Simulation summary

Ca$_{2}$CuO$_{2}$Cl$_{2}$ (CCOC) (space group I4/mmm), (100) facet, 3.8 Å film by DFT (PBE) => γ$_{surf}$ 0.65 J/m^2
TiTa (space group Cmmm), (010) facet, 4.6 Å film by DFT (PBE) => γ$_{surf}$ 2.06 J/m^2
Sn (elemental tin) (space group Imma), (100) facet, 5.8 Å film by DFT (PBE) => γ$_{surf}$ 0.31 J/m^2; vs experiment: Sn (I41/amd): mean surface energy 0.685 J/m² (at the melting point)
ordered Sn$_{0.5}$Si$_{0.5}$C (space group R3m), (11-20) facet, 8.3 Å film by PET-OMat-S (machine-learned potential) => γ$_{surf}$ 1.78 J/m^2
MoP$_{4}$ (molybdenum tetraphosphide) (space group C2/c), (001) facet, 8.1 Å film by DFT (PBEsol) => γ$_{surf}$ 1.19 J/m^2
Co$_{2}$NiSi$_{6}$ (space group P-3m1), (11-20) facet, 7.5 Å film by PET-OMat-S (machine-learned potential) => γ$_{surf}$ 1.53 J/m^2
TaNbCN (space group Pmm2), (010) facet, 11.0 Å film by PET-OMat-S (machine-learned potential) => γ$_{surf}$ 1.09 J/m^2
MgHgZnTe$_{3}$ (space group P3m1), (11-20) facet, 6.7 Å film by PET-MAD-S 1.6 (machine-learned potential) => γ$_{surf}$ 0.31 J/m^2
TiCu (space group P4/mmm), (110) facet, 9.3 Å film by DFT (PBE) (remark: doubtful: it includes the strain energy of another functional's geometry) => γ$_{surf}$ 1.66 J/m^2
SnSb (tin antimonide) (space group P4/mmm), (100) facet, 9.3 Å film by DFT (PBE) => γ$_{surf}$ 0.30 J/m^2
TaNbC (space group P3m1), (11-20) surface, 7.8 Å film by DFT (PBE) (remark: doubtful: it includes the strain energy of another functional's geometry) => γ$_{surf}$ 3.23 J/m^2
In$_{3}$PAs$_{2}$ (space group P3m1), (11-20) facet, 6.4 Å film by PET-OMat-S (machine-learned potential) => γ$_{surf}$ 0.51 J/m^2
antifluorite Mg2Ge (space group Fm-3m), (111) surface, 14.8 Å film by DFT (PBE) => γ$_{surf}$ 0.56 J/m^2
hcp Co (space group P63/mmc), (10-10) surface, 10.6 Å film by DFT (PBEsol) => γ$_{surf}$ 2.70 J/m^2; vs experiment: Co (β (HCP), P63/mmc): mean surface energy 2.1 J/m²
eta-TiNi$_{3}$ (space group P6$_{3}$/mmc), (0001) facet, 14.4 Å film by PET-OMat-S (machine-learned potential) => γ$_{surf}$ 2.07 J/m^2
ZrS2 (space group P21/c), (001) surface, 6.2 Å film by r2SCAN meta-GGA (remark: doubtful: it includes the strain energy of another functional's geometry) => γ$_{surf}$ 0.68 J/m^2
In$_{2}$SbBi (space group R3m), (11-20) facet, 9.5 Å film by LAK (remark: doubtful: it includes the strain energy of another functional's geometry) => γ$_{surf}$ 0.35 J/m^2
WZ indium(III) phosphide, (10-10) facet, 10.9 Å film by DFT (PBEsol) (remark: doubtful: it includes the strain energy of another functional's geometry) => γ$_{surf}$ 0.63 J/m^2; vs experiment: InP (F-43m): surface energy 0.86 J/m² ((110) face, fracture surface energy)
antifluorite dimagnesium plumbide, (110) facet, 19.6 Å film by SevenNet-0 (machine-learned potential) => γ$_{surf}$ 0.46 J/m^2
tetrataenite (NiFe), (110) facet, 8.7 Å film by DFT (PBE) (remark: doubtful: it includes the strain energy of another functional's geometry) => γ$_{surf}$ 2.61 J/m^2
L10 FePd (space group P4/mmm), (110) surface, 9.6 Å film by AM05 (remark: doubtful: it includes the strain energy of another functional's geometry) => γ$_{surf}$ 2.19 J/m^2
Al$_{3}$BAs$_{4}$ (space group R3m), (11-20) facet, 7.7 Å film by DFT (PBE) (remark: doubtful: it includes the strain energy of another functional's geometry) => γ$_{surf}$ 0.57 J/m^2
VMoAs$_{2}$ (space group P-3m1), (10-10) facet, 11.4 Å film by DFT-LDA (remark: doubtful: it includes the strain energy of another functional's geometry) => γ$_{surf}$ 1.67 J/m^2
β-ruthenium tetraphosphide, (001) facet, 18.5 Å film by DFT-LDA => γ$_{surf}$ 1.87 J/m^2
Heusler LiIrGa$_{2}$, (110) facet, 6.4 Å film by DFT-LDA (remark: doubtful: it includes the strain energy of another functional's geometry) => γ$_{surf}$ 1.32 J/m^2
Zr$_{2}$Si (dizirconium silicide) (space group I4/mcm), (101) facet, 10.3 Å film by DFT-LDA (remark: doubtful: it includes the strain energy of another functional's geometry) => γ$_{surf}$ 2.37 J/m^2
AlB$_{2}$P$_{2}$As (space group P3m1), (11-20) facet, 8.7 Å film by PET-OMAD-S (machine-learned potential) => γ$_{surf}$ 1.02 J/m^2
Ge$_{2}$SiC (space group P3m1), (11-20) facet, 3.6 Å film by PBE+D3(BJ) (remark: doubtful: it includes the strain energy of another functional's geometry) => γ$_{surf}$ 0.74 J/m^2
CdMgSSe (space group R3m), (11-20) surface, 8.3 Å film by MACE-MPA-0 (machine-learned potential) => γ$_{surf}$ 0.35 J/m^2
cubic scandium dodecaboride, (001) facet, 7.4 Å film by r2SCAN+rVV10 (remark: doubtful: it includes the strain energy of another functional's geometry) => γ$_{surf}$ 4.33 J/m^2
Ti$_{2}$PtNiSi$_{2}$ (space group Pmn2$_{1}$), (100) facet, 7.4 Å film by r2SCAN+rVV10 (remark: doubtful: it includes the strain energy of another functional's geometry) => γ$_{surf}$ 2.81 J/m^2
Ti$_{2}$PdZn (space group P4/mmm), (110) facet, 9.0 Å film by rev-vdW-DF2 (remark: doubtful: it includes the strain energy of another functional's geometry) => γ$_{surf}$ 1.76 J/m^2